DFT results

Crystal  System  Method  Remark  Result
gaseous Zr(NMe2)3(O2CH)⁻  doublet, anion of: tris(dimethylamido)(formato)zirconium  ωB97X-D3(BJ)  the ion is at best metastable  Hirshfeld charge q(Zr) 0.54 e; lowest Hirshfeld charge on a single dimethylamido ligand -0.38 e; most positive Hirshfeld (stockholder) charge on a coordinated N(CH₃)₂ group -0.36 e; Hirshfeld charge on the formate ligand -0.42 e; unpaired spin population on zirconium from Hirshfeld analysis 0.77; Hirshfeld spin population of each N(CH₃)₂ group 0.05
gaseous Zr(tBu)(OMe)3  name: (tert-butyl)trimethoxozirconium  ωB97X-D3(BJ)  -  Hirshfeld charge q(Zr) 0.78 e; tBu group charge (Hirshfeld) -0.15 e; Hirshfeld q(OMe) per ligand -0.21 e